{"formula": "HfN", "sg": "Fm-3m", "case": "Ni diffusing interstitially", "xc": "r2SCAN meta-GGA", "remark": "not checked against measurements", "migration barrier (in all three dimensions) [eV]": 0.89, "solution energy at the highest saddle (against bulk Ni) [eV]": 6.96, "energy of the true interstitial above the lowest form, where it takes a host atom's site [eV]": 0.51, "migration barrier as a true interstitial, never resting on a host atom's site [eV]": 0.38}
{"formula": "[Hg(NH3)(OH)(H2O)2]⁺ in aqueous solution", "case": "distorted seesaw, singlet", "xc": "B3LYP-D4/C-PCM with no outer waters", "O-H bond length of the most positive H [Å]": 0.970, "zero-point energy [kJ/mol]": 253.5, "coordination number of Hg": 4}
{"formula": "reaction Mo((CH3)3CN)2(N(CH3)2)2* → Mo(CH3C(CH2)(CH3)N)((CH3)3CN)(N(CH3)2)2* + H* on Mo(110) precovered with 9.1 H per nm²", "case": "in-plane cell area 1.75 nm²", "xc": "harmonic transition-state theory on optB88-vdW//rev-vdW-DF2", "remark": "the same calculation in rev-vdW-DF2 missed its lab check on clean surfaces' barriers; may be too fast, as any rise to the separated fragments isn't counted", "log10 of the forward rate constant in s⁻¹ (200 °C)": 3.0, "log10 of the forward rate constant in s⁻¹ (300 °C)": 4.7, "log10 of the forward rate constant in s⁻¹ (400 °C)": 5.8, "log10 of the reaction probability per collision from the gas (300 °C, if the layer doesn't block it)": 0.0}
{"formula": "amorphous oxide with a metal composition of In:Ga:Zn = 2:1:1", "case": "O atom (bonded to 3 In and 1 Zn; 4.00 Å from the defect) at interstitial H (charge +1; as a hydroxyl; nearest metals Zn at 2.4 Å, Ga at 2.5 Å, In at 2.6 Å, In at 2.7 Å and In at 2.7 Å)", "xc": "r2SCAN meta-GGA", "remark": "not checked against measurements; a learned potential made the glass; without the cell's charged background, about 0.2 eV higher per unit of positive charge; with the core hole its sign may differ", "initial-state O 1s binding-energy shift (relative to its element's mean in the defect-free film) [eV]": -0.06, "initial-state O 1s binding-energy shift (relative to the same atom without the defect) [eV]": 0.03}
{"formula": "regular network Al-O bond near the interface of a-InGaZnO4 with an a-Al2O3 overlayer", "case": "0.8 Å into the amorphous Al2O3 from interface 2, total charge 0, reaction: Al-O + H2 → Al-H + H-O", "xc": "HSE06 hybrid DFT", "remark": "one path at one site in one model; not checked against measurements", "energy of the initial state relative to the neutral site alone and H2 in the gas [eV]": 0.77, "energy of the transition state relative to the neutral site alone and H2 in the gas [eV]": 1.34}
{"formula": "the reaction Ta(CH3)Cl2* → Ta(CH3)Cl* + Cl* on Al-terminated Al3Ta(110)", "xc": "harmonic transition-state theory on rev-vdW-DF2", "remark": "this method missed its lab check on barriers", "log10 of the forward rate constant in s⁻¹ (200 °C)": 8.0, "log10 of the forward rate constant in s⁻¹ (300 °C)": 8.9, "log10 of the forward rate constant in s⁻¹ (400 °C)": 9.6, "log10 of the backward rate constant in s⁻¹ (300 °C, per site at unit coverages)": 9.7}
{"formula": "free-standing monolayer MoS2 (2H) under 2% biaxial compression", "xc": "r2SCAN+rVV10 with spin–orbit coupling", "remark": "such values missed their lab check", "valence band maximum relative to the vacuum level [eV]": -6.03}
{"formula": "gaseous P(OH)", "case": "name: hydroxophosphorus", "xc": "ωB97M-V//ωB97X-D3(BJ)", "change in the cation's energy on relaxing from the neutral's geometry [eV]": -0.23, "change in the anion's energy on relaxing from the neutral's geometry [eV]": -0.12}
{"formula": "two-atom system of uncharged Mg and Se in free space", "case": "lowest electronic state identified", "xc": "scalar-relativistic r2SCAN", "highest occupied orbital energy (0.2 Å apart) [eV]": -4.32, "highest occupied orbital energy (0.25 Å apart) [eV]": -3.81, "highest occupied orbital energy (0.3 Å apart) [eV]": -2.59, "highest occupied orbital energy (0.35 Å apart) [eV]": -3.31, "highest occupied orbital energy (0.4 Å apart) [eV]": -3.49, "highest occupied orbital energy (0.45 Å apart) [eV]": -4.05}
{"formula": "(101) face of alpha-cristobalite SiO2 carrying 4.9 hydroxyls per square nanometre as single silanols", "case": "C atom (in C2H5Cl2HfO2; bonded to 2 H, O and C; one of 2 alike) of the adsorbed product of the step O-HfCl3* + glycol → O-HfCl2(OCH2CH2OH)* + HCl (earlier: HfCl4 binds at O-H and loses Cl as HCl), surface coverage 0.61 nm⁻²", "xc": "HSE06 ΔSCF on r2SCAN+rVV10 geometries", "remark": "its lab check passed, but had no case like this; the product may have lower forms", "core-level C 1s binding energy (from the vacuum level of the adsorbate-free surface, calibrated to one measured line) [eV]": 292.60}
{"formula": "the gas-phase reaction PtO → Pt + O", "xc": "r2SCAN-D4//PBE0-D3(BJ)", "remark": "not checked against measurements; spin-orbit coupling is treated only roughly; a ground state's spin is unsure", "reaction enthalpy at 298 K [kJ/mol]": 415.1}
{"formula": "Si(100)-(2×1), with one H on each dimer atom", "case": "reaction Si-H* + MoCl5 → Si-Cl* + MoHCl4 (ligand's swap with surface hydrogen), 1.18 nm² cell", "xc": "HSE06-D3(BJ)//r2SCAN+rVV10 with a ωB97M-V cluster correction", "remark": "not checked against measurements", "adsorption energy before reaction (negative if bound) [eV]": -0.92, "reaction energy (from the separated reactants to the separated products) [eV]": -0.49, "reaction energy (from the separated reactants to the adsorbed products, before desorption) [eV]": -1.04, "desorption energy of the gaseous product [eV]": 0.55}